Simulation summary

Within PBE, NiPt<sub>3</sub>Si<sub>4</sub> (Pm, no. 6) is found to have a volume per atom of 14.6 Å³ per atom.
ordered CuAl<sub>0.5</sub>Ga<sub>0.5</sub>O<sub>2</sub> (P-3m1, no. 164) was studied in SevenNet-l3i5 (machine-learned potential), where its minimum optical phonon frequency ω<sub>min</sub> at the Γ point (imaginary modes negative) equals 61.02 cm⁻¹.
Y2O3 (P21/m) (+1.5% biaxial strain in the (010) plane, other dimensions held) was studied in PBEsol, where its calculated electronic band gap equals 2.80 eV. Experimentally, unstrained Y2O3 (Ia-3) has a band gap of 5.6 eV (approximate).
Within PBE, Ta2NbN3 (P-6) (-0.75% biaxial strain in the (10-10) plane) (remark: doubtful) is found to have a N(E) within ~0.2 eV of E<sub>F</sub> of 0.107 states/eV per atom.